First-principles data

[r2SCAN+SOC] HfN₂Ti (No. 166), neutral Ti antisite on the Hf site (Ti_Hf), 28-atom cell, chemical potentials of the pure elements: E_form = -0.15 eV
[r2SCAN+rVV10] (1 0 1)-oriented CuPt₄ surface (No. 87), 9.8 Å thick film: surface energy σ = 2.66 J m-2
[r2SCAN+SOC] (0 1 0)-oriented GePtZr₂ surface (No. 11), 5.9 Å thick film: electron work function = 3.66 eV
[DFT-PBEsol] breyite (CaSiO3) (P-1), H substituting for O (site 1 of 9), 1 in 36: a = 6.653 Å, b-axis length = 6.681 Å, c-axis lattice parameter = 9.354 Å, average distance from the dopant site to its nearest neighbor = 1.516 Å, lattice volume change on a per-atom basis = 0.818 %
[DFT-PBEsol] Ge₂NiPtRh₂ (No. 115): density of states N(E) averaged over approximately EF ± 0.4 eV = 0.435 states/eV per atom, Hill shear modulus = 60.45 GPa, modulus of elasticity (Hill average) = 164.6 GPa, mixing energy relative to RhPtGe and RhNiGe in the F-43m structure = 12.02 meV per atom, Voigt-Reuss-Hill Poisson ratio ν_VRH = 0.362, longitudinal acoustic velocity (polycrystalline average) = 4.994 km s⁻¹
[DFT-PBEsol] IrNb₅Rh₄ (No. 123): density of states N(E) averaged over approximately EF ± 0.2 eV = 0.814 states/eV per atom
[LDA (VWN)] Cd₈LuS₉ (No. 160), far configuration: calculated max. energy gap near EF = 1.111 eV, calculated energy gap between occupied and unoccupied states = 0.000 eV
[DFT-r2SCAN] HgTe₂Zn (No. 3), substitutional In on the Hg site (In_Hg) (site 1 of 2), site fraction 1/6: a = 6.409 Å, b-axis length = 6.383 Å, c-axis lattice parameter = 9.988 Å, mean dopant-site bond length (CN = 4) = 2.909 Å, lattice volume change on a per-atom basis = 1.482 %
[SCAN+rVV10] Ca₃OSi (No. 74), substitutional Cr on the Ca site (Cr_Ca) (10-fold site), with 16.7% chromium: net spin magnetic moment per cell = 4.016 μ_B, highest spin moment of any atom = 3.799 μ_B
[DFT-r2SCAN] CaHfN₂ (No. 166): a = 3.279 Å, c-axis lattice parameter = 16.75 Å, crystal density = 7.878 g/cm³, nearest-neighbor distance averaged over all atoms = 2.297 Å, closest atom–atom distance = 2.235 Å
[optB88-vdW] (11-20)-oriented Au₄Mg₃Y₂ surface (No. 164), 9.5 Å thick film (remark: doubtful): density of states N(E) averaged over approximately EF ± 0.2 eV = 0.563 states/eV per atom
[SOGGA] MgSe₂Zn (No. 8), neutral Se monovacancy (V_Se) (next to 4 Zn), +0.8% biaxial strain in the (10-10) plane (cubic {211}), 32-atom supercell, referenced to the pure elements: E_form = 3.54 eV
[DFT-r2SCAN] Ga₂NP (No. 8), neutral Ga monovacancy (V_Ga) (site 1 of 4), calculated in a cell of 32 atoms: calculated energy gap between occupied and unoccupied states = 0.000 eV
[DFT-r2SCAN] Cr2Te2BrI, sheet (remark: doubtful): electron work function = 5.64 eV
[DFT-PBEsol] SrMg2PtGe (I4mm), (100) surface, 4.4 Å film: electron work function = 2.73 eV
[r2SCAN+SOC] (10-10)-oriented Ga₃Rh₂RuSc₃ surface (No. 189), 18.9 Å thick film (remark: doubtful: it includes the strain energy of another functional's geometry): surface energy σ = 1.74 J m-2